We ran r2SCAN meta-GGA on an In atom (bonded to 6 O at 2.11 to 2.32 Å) (the higher in coupling of 2 such) in underdense amorphous InGaZnO4 of density 5.53 g/cm³ (defect-free, melt-quenched sample 5) (remark: such values missed their lab check, which had only other elements; a learned potential made the glass; the sign means little, as η is near 1) and found that its C_Q(¹¹⁵In) is 139 MHz and its η (EFG) is 0.98.